compound & symmetry & system & method & remark & result & experiment \\
\hline
L12-ordered Ni$_3$Co & - & - & r²SCAN & doubtful: the cells may be in different spin or electronic states, so their differences needn't come from the stated change & mean density of states in a window of roughly ±0.2 eV centred on E$_F$ 1.074 states/eV per atom; average Fermi velocity 2.827 10⁵ m/s; spin polarisation near the Fermi level -76.33 %; largest local spin magnetic moment μ$_{spin}$ 1.947 Bohr magnetons & Ni3Co (Fm-3m): ordered moment 1.9 μB (for Co, neutron diffraction) \\
MgTiGa$_2$ & P4/mmm, no. 123 & +0.8% [001] uniaxial strain & mTASK & - & mean density of states in a window of roughly ±0.2 eV centred on E$_F$ 0.321 states/eV per atom; average Fermi velocity 5.949 10⁵ m/s & - \\